At the MACE-MPA-0 (machine-learned potential) level, Ti$_2$Ta$_2$Nb$_2$C$_3$ in C2/m (remark: without LO-TO splitting) shows a highest phonon wavenumber at q = 0 (without LO–TO splitting) of 607 1/cm.

At the DFT-LDA level, C$_2$N$_2$Se in Cmce (remark: without LO-TO splitting) shows a highest phonon wavenumber at q = 0 (without LO–TO splitting) of 2229 1/cm.

At the PET-OMat-S (machine-learned potential) level, Pd$_6$NiGa in P4/mmm (remark: without LO-TO splitting) shows a highest phonon wavenumber at q = 0 (without LO–TO splitting) of 215 1/cm.

At the GGA-PBEsol level, Y2Cu2S5 in P42/m (remark: without LO-TO splitting) shows a highest phonon wavenumber at q = 0 (without LO–TO splitting) of 330 1/cm.

At the PET-OMat-S (machine-learned potential) level, Zn$_2$Ge$_3$ in C2/m (remark: without LO-TO splitting) shows a highest phonon wavenumber at q = 0 (without LO–TO splitting) of 168 1/cm.

According to EAM (force field), Ti3Mo4 in I4/mmm (remark: without LO-TO splitting) has a highest phonon wavenumber at q = 0 (without LO–TO splitting) of 284 1/cm.

At the r²SCAN level, Hf$_2$MnCo$_3$ in R$\bar{3}$m (remark: doubtful; without LO-TO splitting) shows a highest phonon wavenumber at q = 0 (without LO–TO splitting) of 342 1/cm.

According to SevenNet-l3i5 (machine-learned potential), GdNbSe4 in C2/c (remark: without LO-TO splitting) has a highest phonon wavenumber at q = 0 (without LO–TO splitting) of 266 1/cm.

At the MACE-MPA-0 (machine-learned potential) level, TaGaO2 in R-3m (remark: without LO-TO splitting) shows a highest phonon wavenumber at q = 0 (without LO–TO splitting) of 455 1/cm.

According to GGA-PBEsol, Rb$_2$FeSe$_2$ in Ibam (remark: without LO-TO splitting) has a highest phonon wavenumber at q = 0 (without LO–TO splitting) of 239 1/cm.

At the PET-OMat-S (machine-learned potential) level, ZrHfN2 in P3m1 (remark: without LO-TO splitting) shows a highest phonon wavenumber at q = 0 (without LO–TO splitting) of 514 1/cm.

At the PET-OMat-S (machine-learned potential) level, Mn$_8$Ge in I4/mmm (remark: without LO-TO splitting) shows a highest phonon wavenumber at q = 0 (without LO–TO splitting) of 284 1/cm.